Computed values

According to r2SCAN on HSE06 geometries, a nearest-neighbor Li<sub>i</sub>–Ag<sub>Zn</sub> pair in wurtzite zinc oxide (charge +1, spin 1/2, about Cs symmetry, nucleus: Ag with 4 O at 2.03 to 2.38 Å and 1 Li at 2.60 Å, part of the defect and with the most spin) (remark: transition-metal guests' couplings missed their lab check; the orbital term is left out, and may be large) has a Fermi contact term a for ¹⁰⁷Ag of -64.8 MHz and an anisotropic ¹⁰⁷Ag hyperfine constant b (A<sub>∥</sub> = a + 2b) of -21.6 MHz.